Calculated properties

Task: estimate the DFT-r2SCAN result for tantalum substituting for zirconium in Mg2N4TiZr in P2/m, monoclinic (substitution level 1/4).
Answer: a 5.363 Å, lattice parameter b 3.101 Å, unit-cell edge length c 5.356 Å, ⟨dNN⟩ (dopant site, 6-fold coordination) 2.112 Å and per-atom volume change ΔV/V0 -1.300 %